[DFT-r2SCAN] PbVO2(SeO3)F (Pbca): mean Bader basin volume (Pb) = 20.9 Å³, mean Bader basin volume (V) = 6.6 Å³, mean Bader basin volume (Se) = 15.7 Å³, mean Bader basin volume (O) = 14.7 Å³, mean Bader basin volume (F) = 12.9 Å³